Simulation summary

Q: What does HSE06 give for La2O2Te (I4/mmm) (+0.75% uniaxial strain along [110])?
A: The computed E<sub>g</sub> is 2.76 eV.

Task: estimate the HSE06 result for LaNb2Ru3 (P4/mmm) (+2.4% biaxial strain in the (100) plane, other dimensions held).
Answer: lowest q = 0 optical phonon frequency ν<sub>opt</sub> (minus sign if imaginary) 57.65 1/cm

Task: estimate the GGA-PBEsol result for Nb<sub>3</sub>W<sub>3</sub>AlSn (#146).
Answer: computed E<sub>g</sub> 0.00 eV

Q: What does GGA-PBEsol give for PbMg<sub>4</sub>S<sub>3</sub>Se<sub>2</sub> (#12)?
A: The E<sub>f</sub> is -1.18 eV atom⁻¹.

Task: estimate the B1WC result for Mg<sub>2</sub>In<sub>2</sub>Se<sub>3</sub>Te<sub>2</sub> (#164).
Answer: computed direct gap E<sub>g</sub>,dir 2.040 eV

Task: estimate the r²SCAN result for MgAlGaO<sub>4</sub> (#36).
Answer: frequency of the highest optical mode at Γ in the computed cell 777.0 1/cm and alloy formation enthalpy from the Cmcm parent compounds MgAl<sub>2</sub>O<sub>4</sub> and MgGa<sub>2</sub>O<sub>4</sub> 6.025 meV per atom

Q: What does PBEsol+SOC give for LaZrCo<sub>2</sub> (#123)?
A: The density of states N(E) averaged over approximately E<sub>F</sub> ± 0.2 eV is 0.997 states/eV per atom.

Task: estimate the HSE06 result for W<sub>2</sub>Ge<sub>3</sub> (#139) (remark: without LO-TO splitting).
Answer: top zone-centre optical mode 231 1/cm

Task: estimate the r²SCAN result for La<sub>4</sub>LuSc<sub>3</sub>O<sub>12</sub> (#2).
Answer: frequency of the highest optical mode at Γ in the computed cell 664.0 1/cm and alloy formation enthalpy from the Pnma parent compounds LaLuO<sub>3</sub> and LaScO<sub>3</sub> 6.168 meV per atom

Q: What does GGA-PBEsol give for BaCuAlSi<sub>2</sub> (#119)?
A: The E<sub>f</sub> is -0.35 eV atom⁻¹.

Q: What does GGA-PBEsol give for SrCaMgGa (#216)?
A: The elastic-constant Debye temperature T<sub>D</sub> is 259.6 K.

Task: estimate the r²SCAN result for CaCu4P2 (R-3m) (remark: without LO-TO splitting).
Answer: top zone-centre optical mode 290 1/cm

Q: What does r²SCAN give for NbNi2Zn (P4/mmm)?
A: The V/N is 12.8 A^3/atom.

Task: estimate the LDA result for Al4CO4 (Cmc21) (+1% biaxial strain in the (001) plane).
Answer: energy relative to the unstrained structure 1.849 meV per atom and mean in-plane stress (negative in compression) 2.439 GPa

Task: estimate the r²SCAN result for SrB<sub>2</sub>SiO<sub>6</sub> (#148) (on the lattice of CaB2SiO6).
Answer: lowest q = 0 optical phonon frequency ν<sub>opt</sub> (minus sign if imaginary) 166.1 1/cm

Q: What does HISS give for SrNi<sub>2</sub>Si<sub>2</sub>N (#69)?
A: The computed E<sub>g</sub> is 0.00 eV.

Q: What does rVV10 give for Bi<sub>2</sub>S<sub>2</sub>Se (#166)?
A: The C<sub>13</sub> is 23.86 GPa, the C<sub>33</sub> is 42.79 GPa, the C<sub>44</sub> is 22.82 GPa and the Voigt-Reuss-Hill Poisson ratio ν<sub>VRH</sub> is 0.260.

Task: estimate the HSE06 result for Hf<sub>2</sub>ScN (#194).
Answer: V/N 17.7 A^3/atom

Q: What does PET-OMat-S (machine-learned potential) give for Nb<sub>3</sub>C (#63)?
A: The E<sub>f</sub> is -0.10 eV atom⁻¹.

Q: What does r²SCAN give for scandium sesquisulfide (#167)?
A: The computed E<sub>g</sub> is 1.90 eV.
Measurements on Sc2S3 (Fddd) find a band gap of 2.8 eV.

Q: What does PET-OMat-S (machine-learned potential) give for AgNiCu<sub>2</sub> (#25)?
A: The lowest q = 0 optical phonon frequency ν<sub>opt</sub> (minus sign if imaginary) is 115.3 1/cm.

Task: estimate the rSCAN result for PtRh<sub>2</sub> (#63).
Answer: density of states N(E) averaged over approximately E<sub>F</sub> ± 0.2 eV 1.834 states/eV per atom

Q: What does HSE06 give for NbW<sub>2</sub>B<sub>6</sub> (#166)?
A: The E<sub>f</sub> is -0.33 eV atom⁻¹.

Task: estimate the TASK result for HfSn<sub>4</sub>Se<sub>10</sub> (#164).
Answer: computed E<sub>g</sub> 1.30 eV

Task: estimate the r²SCAN result for TiNb<sub>2</sub>Al<sub>9</sub> (#69) (at 2.5 GPa).
Answer: density of states N(E) averaged over approximately E<sub>F</sub> ± 0.4 eV 0.262 states/eV per atom

Q: What does TM give for ZrVAs<sub>2</sub> (#186) (remark: not the ground state)?
A: The density of states N(E) averaged over approximately E<sub>F</sub> ± 0.2 eV is 0.922 states/eV per atom, the spin polarization P close to the Fermi level is 48.99 % and the largest single-site spin moment (m<sub>max</sub>) is 1.772 μ_B.

Q: What does SevenNet-0 (machine-learned potential) give for BaGeP<sub>2</sub> (#122)?
A: The VRH shear modulus G is 11.26 GPa, the Young's modulus E in the Hill approximation is 31.18 GPa, the C<sub>11</sub> is 90.42 GPa, the C<sub>12</sub> is 54.61 GPa, the C<sub>13</sub> is 32.74 GPa and the C<sub>33</sub> is 40.22 GPa.

Task: estimate the revTPSS result for La2Rh (R-3m) (remark: doubtful: it includes the strain energy of another functional's geometry).
Answer: E<sub>f</sub> -0.40 eV atom⁻¹

Task: estimate the r2SCAN+SOC result for BaSrCuGe (#160).
Answer: density of states N(E) averaged over approximately E<sub>F</sub> ± 0.2 eV 0.671 states/eV per atom and avg. Fermi velocity v<sub>F</sub> 3.111 10⁵ m/s

Q: What does OFR2 give for CaIn<sub>2</sub>Si<sub>2</sub> (#164)?
A: The E<sub>f</sub> is -0.19 eV atom⁻¹.

Q: What does MS-PBEl give for V6PtZn (Pm-3)?
A: The E<sub>f</sub> is -0.28 eV atom⁻¹.

Task: estimate the GGA-PBEsol result for AgAuGa<sub>2</sub>Se<sub>4</sub> (#10).
Answer: V/N 29.4 A^3/atom